crystal, space group, case, theory, remark, result
beta-Ga2O3, C2/m, "interstitial Ni, in the lowest form on its migration path", PBEsol, a rival form or path lies close; the supercell may bias an open shell's anisotropy; not checked against measurements, "lowest principal value of the elastic dipole tensor for q = +2, EF = E_VBM (positive = expansive) 10.6 eV; intermediate principal value of the force dipole tensor (elastic dipole, positive for dilation of the crystal) in the +2 charge state, EF at the valence band top 17.1 eV; highest principal component of the elastic dipole tensor, P_max (charge state +2, Fermi level at the valence band maximum, positive for expansion of the host) 17.8 eV"
wurtzite ZnO, P63mc, "interstitial N, in the growth that favours it most, with chemical potentials relative to the elements of -1.03 eV for N", r2SCAN with HSE06 band edges, a lower state may be missing; not checked against measurements, charge-state +1 formation energy (EF at the VB maximum) 3.34 eV; charge-state 0 formation energy (EF at the VB maximum) 5.30 eV; charge-state -1 formation energy (EF at the VB maximum) 8.49 eV; formation energy (EF = Eg/2) 4.61 eV
gas-phase reaction between SiBr4 and SiCl3 yielding SiBr3 and SiBrCl3 by abstraction, -, -, CCSD(T)//ωB97X-D3(BJ), -, ΔH of reaction at 298 K -14.3 kJ/mol
orthorhombic IrSi, -, -, r2SCAN, not checked against measurements; the lattice has imaginary phonons at 295 K in one or more functionals, Sharvin conductance per unit area through the (001) plane 0.320 ×10¹⁵ S/m²; Sharvin conductance per unit area through the (100) plane 0.192 ×10¹⁵ S/m²; Sharvin conductance per unit area through the (010) plane 0.694 ×10¹⁵ S/m²; Sharvin conductance per unit area through the (110) plane 0.606 ×10¹⁵ S/m²; Sharvin conductance per unit area through the (101) plane 0.246 ×10¹⁵ S/m²; Sharvin conductance per unit area through the (011) plane 0.643 ×10¹⁵ S/m²
bare a-InGaZnO4 surface, -, "surface Ga atom (bonded to H and 3 O; 1.8 Å below the adsorbate-free surface's top heavy atom) beside reacted SiH4 (split into SiH3 (on O) and H (on Ga)), coverage 0.86 per nm²", PBEsol ΔSCF on r2SCAN+rVV10 geometries, "its lab check passed, but had no case like this; one small patch, and a learned potential made the glass; its calibration, in a metal, may not carry over; other products may be lower", Ga 2p3/2 XPS peak position on a binding-energy scale zeroed at the adsorbate-free surface's vacuum level and calibrated with one measured line 1122.81 eV
amorphous SiO2 with 4.1 OH/nm², -, "band of the rock of CH3 bonded to N (the 3rd highest in wavenumber of 3 such; 4 modes per cell) at the reacting site before the step O-H* + O-Hf(C5H5)(NMe2)2* → (O)2Hf(C5H5)(NMe2)* + HNMe2 (earlier: HfCp(NMe2)3 binds at O-H and loses NMe2 as HNMe2), 1.5 nm² cell", r2SCAN+rVV10, "not checked against measurements; one small patch, and a learned potential made the glass", infrared band strength per cell for out-of-plane polarisation 5.9 km/mol
amorphous Al2O3 with 7.2 OH/nm², -, "reaction O-H* + MoCl5 → O-MoCl4* + HCl at a full inhibitor layer of dichlorodimethylsilane (bound by SiMe2Cl2 + H* → SiC2H6Cl* + HCl; 3.6 per nm²), 1.11 nm² cell", r2SCAN+rVV10, "not checked against measurements; from a constrained structure, not a true saddle; one patch of a glass that a learned potential made; the slab has a lower form", "apparent activation energy relative to the separated reactants 4.21 eV; activation energy Ea referenced to the adsorbed state 4.72 eV; ΔETS = ETS(with inhibitor) − ETS(without inhibitor), best site on each surface 5.53 eV"
BuSH adsorbed on bare α-MoO3(010), -, "coverage 0.77 per nm², intact", r2SCAN+rVV10, "not checked against measurements; the gap nearly closes, so it's sensitive to the cell and method", E_ads (negative for stable adsorption) -0.47 eV
the aqueous cleavage of the Si-O bond of SiF3-OSi(OH)3 (a cluster model of SiO2) by HF with H3PO4, -, "3 further explicit waters, etchant at 1 mol/L, its parts already together, associative path", r2SCAN-D4/SMD//B3LYP-D4, this method missed its lab check; the change with temperature is unreliable, base-10 logarithm of the per-bond Eyring rate in s⁻¹ at 80 °C and a pre-associated etchant concentration of 1 mol L⁻¹ 7.1; base-10 logarithm of the per-bond Eyring rate in s⁻¹ at 160 °C and a pre-associated etchant concentration of 1 mol L⁻¹ 5.9
"CHF3 adsorbed on hydroxylated monoclinic HfO2(-111), with 2.3 terminal OH, 2.3 bridging OH and 2.3 H2O per nm²", -, "coverage 0.76 per nm², intact", r2SCAN+rVV10, -, shortest bond from adsorbate F to surface Hf 2.56 angstrom; largest change in C-F bond length on adsorption 0.046 angstrom; largest change in C-H bond length on adsorption -0.005 angstrom
"single Pd atom on unsupported graphene with a six-carbon hole (one ring) functionalized with H, one per rim atom on all 6 rim atoms", -, -, RPBE on r2SCAN+rVV10 geometries, not checked against measurements, out-of-plane migration barrier through the layer from the landing site 0.96 eV
gas-phase dissociative electron attachment e⁻ + Et2S2 → CH3CHSSCH2CH3⁻ + H, -, parent molecule: diethyl disulfide, CCSD(T)//ωB97X-D3(BJ), not checked against measurements, thermochemical threshold Eth(0 K) 2.34 eV
ZnEt2 adsorbed on bare TiN(100), -, "coverage 0.56 per nm², intact", vdW-DF2, the same calculation in r2SCAN+rVV10 missed its lab check, E_ads (negative for stable adsorption) -0.59 eV
isolated system of one neutral iodine atom and one neutral lutetium atom, -, "lowest electronic state found, positive if the Lu end is positive", scalar-relativistic r2SCAN, -, dipole moment μ at an interatomic distance of 1.5 Å 0.64 D; dipole moment μ at an interatomic distance of 1.6 Å 1.57 D; dipole moment μ at an interatomic distance of 1.8 Å 1.77 D; dipole moment μ at an interatomic distance of 2 Å 1.22 D; dipole moment μ at an interatomic distance of 2.2 Å 0.96 D; dipole moment μ at an interatomic distance of 2.4 Å 1.18 D
the gas-phase dissociation GaCl2(Me-amd) → GaCl(Me-amd) + Cl, -, "Me-amd: N,N'-dimethylacetamidinato", B2GP-PLYP-D3(BJ)//ωB97X-D3(BJ), not checked against measurements, D_0 4.52 eV
NiSi, Pnma, "V_Si–N complex, N next to 2 Si and 2 Ni, one Ni atom moved from its own site to a site of Si, including the vacancy's formation, N taken from N2 gas, removed Si referred to the pure element", r2SCAN+rVV10 on rescaled r2SCAN geometries, not checked against measurements, solution energy without ZPE correction 2.85 eV; heat of solution with the ZPE correction calculated in r2SCAN 2.89 eV
bare Cu(111), -, "Ge atom (in Ge2H5; bonded to 2 H and Ge, and to 3 Cu of the surface) of reacted Ge2H6 (split into Ge2H5 (on Cu) and H (on Cu)), coverage 1.14 per nm²", PBEsol ΔSCF on r2SCAN+rVV10 geometries, not checked against measurements; a 3p hole stands in for the 3d one; other products may be lower, "Ge 3d5/2 CLS (reference: Ge bonded to 3 H and Ge in Ge2H6 gas, adsorbate-free surface WF added) -2.08 eV"
Ru(0001) surface with a 1/4 ML p(2×2) oxygen adlayer in hcp hollow sites, -, "surface Ru atom (bonded to 9 Ru, and to C of the adsorbate; 1.2 Å below the adsorbate-free surface's top heavy atom) beside the adsorbed product of the step Pt(MeCp)Me3 → Pt(MeCp)Me2* + Me*, coverage 0.99 per nm²", r2SCAN ΔSCF on r2SCAN+rVV10 geometries, "its lab check passed, but had no case like this; the product may have lower forms", "Ru 3d5/2 core-level binding energy relative to EF (calibrated against one experimental peak) 279.61 eV; Ru 3d5/2 CLS relative to the substrate component -0.38 eV; Ru 3d5/2 core-level shift excluding final-state screening, relative to the same line of the substrate -0.35 eV; screening component of the substrate-referenced ruthenium 3d5/2 binding-energy shift -0.03 eV"
Si–O bond rupture in Si(OH)F2-OH on reaction with H3PO4 in aqueous medium, -, "3 further explicit waters, etchant at 1 mol/L, associative path", r2SCAN-D4/SMD//B3LYP-D4, this method missed its lab check, "relative Gibbs energy of the pre-reactive complex (25 °C, separated reactants as zero) 6.7 kJ/mol; relative Gibbs energy of TS1 (Si-O formation, 25 °C, separated reactants taken as zero) 28.8 kJ/mol; G_rel of the 1st intermediate (adduct, T = 25 °C, referenced to separated reactants) 12.7 kJ/mol; Gibbs energy ΔG of the 2nd intermediate (addition complex) relative to the infinitely separated reactants at 25 °C 24.4 kJ/mol; G(INT3, adduct) − G(separated reactants) at 25 °C 25.5 kJ/mol; relative Gibbs energy of TS3 (Si-O scission, 25 °C, separated reactants = 0) 29.0 kJ/mol"
Pt_5 cluster on the clean W-terminated WC(0001) surface, -, "lowest form found, unreacted with the surface", RPBE, "the same calculation in r2SCAN+rVV10 missed its lab check; a larger cell may hold a lower, longer shape", "average adatom–adatom binding energy per atom of the cluster, isolated-adatom reference (positive = attractive) 0.02 eV; binding energy of one atom to the rest of the adsorbed cluster, relative to an isolated adatom (positive if bound) 0.03 eV; formation energy per atom relative to the bulk metal -0.88 eV; Eb = (E_slab + n E_atom − E_cluster/slab)/n 5.71 eV; E_frag (3 + 2 atoms, fragments adsorbed) 0.14 eV"
reaction Si2H6* → 2 SiH3* on Si-terminated CoSi2(111) precovered with 3.6 CO per nm², -, 1.12 nm² cell, rev-vdW-DF2, -, "breaking Si–Si bond length in the transition state 2.62 angstrom; ν_imag of the transition state (magnitude, slab frozen) 211 cm-1; q_ads(TS), net Bader charge 0.12 e; ZPE difference between transition state and initial state 0.00 eV"
gas-phase reaction Zn(C2H5)Cl → Zn(C2H5) + Cl, -, -, a collision-limit estimate on CCSD(T)//PBE0-D3(BJ) with Lindemann falloff, not checked against measurements, decadic logarithm of the maximum rate coefficient in s⁻¹ at 300 °C in 100 Pa of N2 -24.6
bare W(110) surface, -, "reaction HfCp(OMe)3 → C8H13HfO3* + H* (by C-H scission; HfCp(OMe)3 = (cyclopentadienyl)trimethoxohafnium) at a full inhibitor layer of aniline (bound by aniline → C6H6N* + ½ H2; 2.0 per nm²), less one molecule per cell,, 1.48 nm² cell, gas at 10 Pa", transition-state theory on optB88-vdW//r2SCAN+rVV10, not checked against measurements; with estimated vibrations, "log10 of the net rate per site in s⁻¹ at 150 °C, ignoring competing reactions 4.0; log10 of the net rate per site in s⁻¹ at 250 °C, ignoring competing reactions 4.1; log10 of the net rate per site in s⁻¹ at 350 °C, ignoring competing reactions 4.1"
amorphous Si3N4 with 4.3 NH2 and 4.3 NH per nm², -, "reaction tBuCOOH → O2CtBu* + H* (by O-H scission, opening one of the surface's Si-N bonds; tBuCOOH = pivalic acid), 1.16 nm² cell, gas at 10 Pa", transition-state theory on optB88-vdW//r2SCAN+rVV10, "r2SCAN+rVV10 missed its lab check on sticking probabilities; its edge-sharing tetrahedra may be unusually reactive; one patch of a glass that a learned potential made; the product can fall back, so it assumes a further step that takes 1 s; the slab has a lower form", "log10 of the net rate per site in s⁻¹ at 150 °C, ignoring competing reactions 2.9; log10 of the net rate per site in s⁻¹ at 250 °C, ignoring competing reactions -0.2; log10 of the net rate per site in s⁻¹ at 350 °C, ignoring competing reactions -2.3; log10 of the net rate per site in s⁻¹ at 450 °C, ignoring competing reactions -3.8"
B1-phase AlN with Y occupying 4.17% of cation sites, -, "stress-free, one quasi-random Al46Y2N48 cell", HSE06 on r2SCAN+rVV10 geometries, the same calculation in r2SCAN+rVV10 missed its lab check, energy above the wurtzite phase 320.7 meV per formula unit
gas-phase dissociative electron attachment e⁻ + AsH2(SMe) → AsH2⁻ + SMe, -, -, B2GP-PLYP-D3(BJ)//ωB97X-D3(BJ), not checked against measurements, thermochemical threshold Eth(0 K) 1.28 eV
aqueous-phase hydrolysis of the Ge-Si linkage by water in the GeH2(OH)-SiH3 cluster representing SiGe, -, "3 further explicit waters, in pure water, direct path with no adduct", LC-ωPBE-D3(BJ)/SMD//B3LYP-D4, this method missed its lab check, "relative Gibbs energy of the pre-reactive complex (25 °C, separated reactants as zero) 12.5 kJ/mol; ΔG‡(TS1) from separated reactants for Ge–O formation, Ge–Si cleavage and H transfer at 25 °C 179.2 kJ/mol; ΔG(separated reactants → intermediate) at 25 °C, with the bond cleaved and a new substituent on the central atom 161.6 kJ/mol; free energy of the product complex with respect to the isolated reactants at 25 °C -3.0 kJ/mol"
"freestanding (010)-oriented ZrO2 thin film 6 cation layers thick, cut from the ferroelectric orthorhombic Pca2_1 phase", -, "polar axis c, with 1 HF taken up on each face per 27 Å² cell", one-shot HSE06 on r2SCAN+rVV10 orbitals and geometries, not checked against measurements, "surface energy σ (mean of both faces, relative to the crystal and free HF at 0 K) 0.4 J m-2; total energy referenced to the bulk monoclinic (P21/c) crystal and isolated HF molecules at T = 0 K 187.5 meV per cation; E_rel of the parent crystal (reference: bulk monoclinic P21/c) 62.4 meV per cation; binding energy per adsorbed HF relative to the pristine film (negative for favorable binding) -2.175 eV"
aqueous cleavage of the Ti-N bond of Ti(NH2)3-NHTi(NH2)3 (a cluster model of a nitrogen-rich nitride of Ti) by HF with H3O⁺, -, "3 further explicit waters, etchant at 1 mol/L, its parts already together, a path on which the metal first binds the new group", LC-ωPBE-D3(BJ)/SMD//B3LYP-D4, "this method missed its lab check; the change with temperature is unreliable; the vibrations don't confirm a saddle; a lower path may exist; the metal has fewer neighbors than in many solids, so may react far more easily than its film; the metal may hold too few waters; ωB97M-V's barriers on metals are below measured ones; forms with a further bridge, which can be much lower, were left out", base-10 logarithm of the per-bond Eyring rate in s⁻¹ at 80 °C and a pre-associated etchant concentration of 1 mol L⁻¹ -7.0
Ge substituting for one Rh atom at a depth of 4.0 Å in Rh(110), -, -, r2SCAN+rVV10 on rescaled rev-vdW-DF2 geometries, the same calculation in rev-vdW-DF2 missed its lab check on pure metals, "Ge_Rh defect formation energy with chemical potentials from solid Ge and solid Rh -0.91 eV; seg. energy (ref. like site at depth 5.2 Å, negative favors this site) -0.03 eV"
Br-atom loss on electron ionization of gaseous PbBr2 (products: PbBr⁺ + Br + 2 e⁻), -, -, PBE0-D3(BJ)//ωB97X-D3(BJ), not checked against measurements, thermochemical threshold Eth(0 K) 10.25 eV
TaN(001)/amorphous HfO2/TaN(001), -, N atom (bonded to 5 Ta at 2.20 to 2.24 Å; in the electrode's outer plane) in a stack, r2SCAN, one small model of the interface, Bader charge on N in the ground state -1.73 e